reaction Ru(acac)2(CO)2* → Ru(acac)2(CO)* + CO* on Ru(0001) predosed with 13.2 Al per nm², 1.59 nm² cell, acac: acetylacetonate by r²SCAN+rVV10//rev-vdW-DF2 (remark: the same calculation in rev-vdW-DF2 missed its lab check on clean surfaces' barriers; the barrier may be far too high, as the path may not begin at the reactant's lowest pose; the surface itself rearranges; the search may have missed a lower arrangement of the layer; it binds differently on the clean surface) => change in transition-state energy from the clean surface, with both energies relative to the gas 1.10 eV
adsorbate-free Co (0001) facet, C atom (bonded to 2 H and 2 C; one of 2 alike) of intact adsorbed butanal, coverage 1.19 per nm² by PBEsol ΔSCF on r²SCAN+rVV10 geometries (remark: not checked against measurements; the hole is probably overscreened in this small cell; a charge-transfer final state, so the main line may lie higher) => core-level C 1s binding-energy shift (relative to C bonded to 2 H and 2 C in gaseous butanal, a mean over 2 such atoms, after adding the adsorbate-free surface's work function) -1.04 eV